Simulation summary

Task: estimate the DFT-r2SCAN result for LiAcAgGe2 in I-4m2.
Answer: unscreened free-electron (Drude) plasma energy 4.01 eV, smallest eigenvalue of the unscreened plasma frequency tensor 3.79 eV, energy of the lowest-lying plasmon 13.33 eV, solar absorptance at zero transmittance 51 %, visible transmittance T_vis at a film thickness of 10 nm 36 % and spectral width of the hyperbolic regime 0.00 eV

Q: What does DFT-HSE06 give for Pd8Sb2S in C2/m?
A: The theoretical electronic band gap Eg with SOC included is 0.00 eV.

Task: estimate the r2SCAN+rVV10 result for K2ThSnTe4 in P2/m.
Answer: theoretical smallest valence-to-conduction band separation at the same k-point 1.28 eV and theoretical electronic band gap Eg with SOC included 1.06 eV

Q: What does r2SCAN+rVV10 give for K3Ag2CdCl9 in P-3m1?
A: The closest Ag–Cl contact distance is 2.51 Å, the closest Cd–Cl contact distance is 2.56 Å and the closest K–Cl contact distance is 3.57 Å.